DFT results

formula; system; method; remark; minimum Al–Ru bond length [angstrom]; Al-Ru bond length (max) [angstrom]; minimum Al–Al bond length [angstrom]; longest Al–Al bond [angstrom]; bond length between surface Al and adsorbate Cl [angstrom]
clean RuAl(110) slab; "surface Al atom (bonded to 6 Ru and 3 Al, and to Cl of the adsorbate; level with the adsorbate-free surface's top heavy atom; one of 2 alike) beside reacted GeCl4 (split into ClGe (on Ru) and 3 × Cl (on Al and Ru)), adsorbed at a surface density of 1.00 × 10¹⁴ per cm²"; r2SCAN+rVV10; other products may be lower; 2.52; 2.70; 2.87; 2.99; 2.40